Calculated properties

Within r²SCAN+rVV10, SiTeSe [Cc, No. 9] is found to have a ΔE<sub>f</sub> of -0.3 eV/atom.
TlHClF [Ima2] was studied in r2SCAN meta-GGA, where its ΔE<sub>f</sub> equals -1.4 eV/atom.
Within DFT (PBEsol), PdCu4Al2 [I4/mmm] is found to have a ΔE<sub>f</sub> of -0.3 eV/atom.
PdMgLi<sub>2</sub>O<sub>3</sub> [Pmmn, No. 59] was studied in r2SCAN meta-GGA, where its ΔE<sub>f</sub> equals -1.9 eV/atom.
Within optB86b-vdW, NaCl-type HgO is found to have a ΔE<sub>f</sub> of -0.3 eV/atom. In the lab, HgO (red, Pnma) shows a formation enthalpy of -0.4705 eV/atom (single crystal, 298.15 K).
NaGe [P4/mmm] was studied in r2SCAN meta-GGA, where its ΔE<sub>f</sub> equals 0.0 eV/atom.
Within r2SCAN meta-GGA, Na<sub>2</sub>N<sub>3</sub>Cl [C2/m, No. 12] is found to have a ΔE<sub>f</sub> of -0.8 eV/atom.
Within r2SCAN meta-GGA, BiLaI<sub>2</sub>F [P-3m1, No. 164] is found to have a ΔE<sub>f</sub> of -2.2 eV/atom.